DFT results

Mo(110) surface with a 1/2 ML (2×1) oxygen overlayer in threefold sites, surface Mo atom (bonded to 2 O and 10 Mo, and to O of the adsorbate; 1.1 Å below the adsorbate-free surface's top heavy atom; one of 2 alike) beside reacted H2O2 (split into 2 × OH (on Mo)), adsorbate coverage of 0.89 per nm² / r²SCAN on r²SCAN+rVV10 geometries (remark: other products may be lower) / Bader effective charge of molybdenum in the ground state: 0.80 e / atoms-in-molecules (AIM) charge on Mo with the core vacancy present and its charge counted: 0.34 e